First-principles data

At the SevenNet-0 (machine-learned potential) level, orthorhombic Hf1 O5 W1 (space group Amm2) shows a volume of 14.6 Å³/atom.

At the DFT (LDA) level, monoclinic Mo1 Nb3 O8 (space group Cm) (at 6 GPa) shows a volume of 12.1 Å³/atom.

At the DFT-PBEsol level, Pt6GeSi (space group P4/mmm) (at 1.5 GPa) shows a volume of 14.7 Å³/atom.

According to SCAN, trigonal B1 In1 N1 P1 (space group P3m1) (-2.4% biaxial strain in the (0001) plane) has a volume of 13.2 Å³/atom.